{"compound": "AuBaGe (11-20) surface", "space_group": "#187", "system": "slab thickness = 4.4 Å", "method": "DFT (PBEsol)", "specific surface energy [J m⁻²]": 0.77}
{"compound": "indium sulphide (110) surface", "space_group": "#44", "system": "slab thickness = 11.2 Å", "observed": "bulk In2S3 (β, I41/amd): band gap = 2.0 eV (direct)", "method": "hybrid DFT (HSE06)", "theoretical band gap [eV]": 2.80}
{"compound": "Al2Ni2PtRu (110) surface", "space_group": "#99", "system": "slab thickness = 9.9 Å", "method": "DFT (r2SCAN)", "E_vac − E_F [eV]": 4.95}
{"compound": "Ti5MnIr6", "space_group": "P2/m", "system": "(001) surface, 19.8 Å film", "method": "DFT (PBEsol)", "remark": "not the ground state", "net spin moment [μ_B/atom]": 0.28}
{"compound": "Mg3RhAg2", "system": "(101) film, about 9 Å thick (on the ordered crystal's own axes), with Cd for the outermost Ag", "method": "DFT (PBEsol)", "E_vac − E_F [eV]": 3.66}
{"compound": "TaAu2Cu", "space_group": "P4/mmm", "method": "DFT (PBEsol)", "atomic volume [Å³ per atom]": 15.6}
{"compound": "AgMgRbTe2", "system": "thin film exposing the (100) face, approximately 9 Å thick, with S on the outermost Te sites", "method": "LDA+SOC", "theoretical lowest direct band-gap energy E_dir [eV]": 1.019}
{"compound": "VGaMn3Se8", "space_group": "#160", "system": "neutral Ga-on-Se antisite defect (Ga_Se) (next to 3 Mn), 26-atom simulation cell", "method": "DFT (PBEsol)", "remark": "doubtful", "average outward breathing displacement of the defect's nearest neighbours [Å]": 0.024, "displacement d_max of the most displaced host atom [Å]": 0.056}
{"compound": "RhTi2Si2 (100) surface", "space_group": "#127", "system": "slab thickness = 9.1 Å", "method": "optB86b-vdW", "E_vac − E_F [eV]": 4.30}
{"compound": "BiSc2SbSe6", "space_group": "#8", "method": "DFT-LDA", "heat of formation [eV atom⁻¹]": -1.00}
{"compound": "zirconium triselenide", "space_group": "#11", "system": "Ti replacing Se (Ti_Se) (site 3 of 3), 1/24 substitution", "method": "MACE-MPA-0 (machine-learned potential)", "remark": "doubtful: it includes the strain energy of another functional's geometry", "substitution energy [eV]": 2.14}
{"compound": "Al7Cu2Ca3", "space_group": "#12", "system": "Fe replacing Cu (Fe_Cu), 1/6 substitution", "method": "DFT (r2SCAN)", "D(E) averaged from about 0.4 eV below to about 0.4 eV above E_F [states/eV per atom]": 0.395, "spin polarization around the Fermi energy [%]": -7.82, "net spin magnetisation per cell [Bohr magnetons]": 2.731, "highest spin magnetic moment among all atomic sites [Bohr magnetons]": 2.633}
{"compound": "Mo2WSe6", "space_group": "#8", "system": "two-dimensional structure, 1-layer slab", "method": "HSE06@PBE", "theoretical band gap [eV]": 1.97}
{"compound": "MoTi3C4 (010) surface", "space_group": "#12", "system": "slab thickness = 7.6 Å", "method": "hybrid DFT (HSE06)", "D(E) averaged from about 0.2 eV below to about 0.2 eV above E_F [states/eV per atom]": 0.248}
{"compound": "Zr8Ge2C3N3", "space_group": "P-3m1", "method": "BEEF-vdW", "D(E) averaged from about 0.4 eV below to about 0.4 eV above E_F [states/eV per atom]": 0.310}
{"compound": "AlAgYLa (110) surface", "space_group": "#99", "system": "slab thickness = 7.6 Å", "method": "hybrid DFT (HSE06)", "theoretical band gap [eV]": 0.00}
{"compound": "TaMoS3Te", "space_group": "Pm", "system": "neutral Ta vacancy (4-fold site), 24-atom cell, from the pure elements", "method": "rVV10", "defect formation energy [eV]": 3.00}
{"compound": "Cs2GeBrCl4I", "space_group": "#107", "method": "DFT-LDA", "theoretical band gap [eV]": 0.91}
{"compound": "GaInCa3 (001) surface", "space_group": "#63", "system": "slab thickness = 5.3 Å", "method": "DFT (r2SCAN)", "average nearest-neighbor distance ⟨d_NN⟩ [Å]": 3.118, "extent of the slab's atomic coordinates along the surface normal [Å]": 2.875, "smallest interatomic separation [Å]": 3.040}
{"compound": "TaTi8 (110) surface", "space_group": "#139", "system": "slab thickness = 12.2 Å", "method": "HSEsol", "remark": "doubtful: it includes the strain energy of another functional's geometry", "specific surface energy [J m⁻²]": 1.94}
{"compound": "TiAl3-type Pd3V", "system": "Ta replacing vanadium (Ta_V), 1/8 substitution", "method": "DFT (PBEsol)", "remark": "doubtful", "D(E) averaged from about 0.4 eV below to about 0.4 eV above E_F [states/eV per atom]": 0.815, "spin polarization around the Fermi energy [%]": 11.96, "net spin magnetisation per cell [Bohr magnetons]": 2.239, "highest spin magnetic moment among all atomic sites [Bohr magnetons]": 0.892}
{"compound": "AlCaB3O7", "space_group": "#67", "system": "neutral B vacancy (V_B) (site 1 of 2), 48-atom supercell, referenced to the pure elements", "method": "DFT (r2SCAN)", "defect formation energy [eV]": 11.40}
{"compound": "Al4Pd3Y2Mg", "space_group": "#115", "system": "neutral Al vacancy (V_Al) (site 1 of 3), 30-atom supercell, referenced to the pure elements", "method": "DFT (r2SCAN)", "defect formation energy [eV]": 1.89}
{"compound": "CrIr8", "space_group": "I4/mmm", "system": "Au substituting for Ir (next to 1 Cr and 11 Ir), 1 in 24", "method": "DFT (r2SCAN)", "substitution energy [eV]": 1.20}
{"compound": "Nb2Ta2Hf", "system": "thin film exposing the (0001) face, ~10 Å thick, indexed on the ordered crystal's axes, outermost Ta replaced by Ti", "method": "DFT (PBEsol)", "E_vac − E_F [eV]": 3.65}
{"compound": "Al2SbP", "space_group": "#115", "method": "r2SCAN+D4", "remark": "doubtful: it includes the strain energy of another functional's geometry", "energy of mixing ΔE_mix (reference states: AlP and AlSb, both in space group F-43m) [meV atom⁻¹]": 76.77}
{"compound": "delafossite CoPdO2", "method": "optB86b-vdW", "D(E) averaged from about 0.4 eV below to about 0.4 eV above E_F [states/eV per atom]": 0.296}
{"compound": "8H-zinc(II) sulfide", "system": "Ti replacing Zn (Ti_Zn) (site 4 of 4), 1/24 substitution", "method": "DFT (r2SCAN)", "theoretical electronic gap between occupied and empty levels [eV]": 0.620}
{"compound": "In2Zn", "space_group": "#225", "system": "neutral Zn-on-In antisite defect (Zn_In), 24-atom simulation cell", "method": "DFT (r2SCAN)", "average outward breathing displacement of the defect's nearest neighbours [Å]": -0.092, "displacement d_max of the most displaced host atom [Å]": 0.092}
{"compound": "V2OF4", "space_group": "#15", "method": "DFT (r2SCAN)", "average nearest-neighbor distance around F (CN = 2) [Å]": 2.006}
{"compound": "AuPd5Mg4 (110) surface", "space_group": "#123", "system": "slab thickness = 6.8 Å", "method": "hybrid DFT (HSE06)", "remark": "doubtful: it includes the strain energy of another functional's geometry", "specific surface energy [J m⁻²]": 1.09}
{"compound": "Bi2S2Se", "system": "As replacing Se (As_Se) in a sheet, 1/7 substitution", "method": "DFT-LDA", "E_vac − E_F [eV]": 6.29}